First-principles data

Calculations on CaZrIrO6 [P-31c] with r²SCAN yield an Ir spin moment magnitude (with SOC) of 1.08 μB and an O spin moment magnitude (with SOC) of 0.16 μB.
With r²SCAN, we obtain for Tl3CrTi2S6 [C2/m] a Cr spin moment magnitude (with SOC) of 2.65 μB and a Ti spin moment magnitude (with SOC) of 0.13 μB.
Calculations on Lu2Ir2O7 [Fd-3m] with r²SCAN yield an Ir spin moment magnitude (with SOC) of 0.37 μB.
With r²SCAN, we obtain for Ag3IrCl6F2 [C2/m] an Ir spin moment magnitude (with SOC) of 0.26 μB.
Calculations on Ba2CuPuO6 [I4/m] with r2SCAN+U yield a Cu spin moment magnitude (with SOC) of 0.60 μB and a Pu spin moment magnitude (with SOC) of 0.25 μB.
With r²SCAN, we obtain for Ba3Ir2NbO9 [P6_3/mmc] an Ir spin moment magnitude (with SOC) of 0.15 μB.
With r2SCAN+U, we obtain for Bi2MnTeO8 [C2/m] a Mn spin moment magnitude (with SOC) of 3.36 μB.
With r2SCAN+rVV10, we obtain for IrBr2Cl2 [P2/m] an Ir spin moment magnitude (with SOC) of 0.08 μB.